DFT results

| formula | space group | method | incompressibility [GPa] |
|---|---|---|---|
| rhombohedral TaYN2 | No. 166 | DFT (r2SCAN) | 253 |
| InGaSnTe | Cc | r²SCAN+rVV10 | 42 |
| tetragonal VAc3N5 | No. 140 | DFT (r2SCAN) | 122 |
| CrB-type strontium monogermanide | - | DFT (r2SCAN) | 42 |
| orthorhombic Ta2MgO4 | No. 58 | DFT (r2SCAN) | 187 |
| α-pentatantalum trisilicide | - | DFT (r2SCAN) | 230 |
| orthorhombic CoYGe | No. 62 | DFT (r2SCAN) | 94 |
| orthorhombic NiZrSi2 | No. 63 | DFT (PBEsol) | 171 |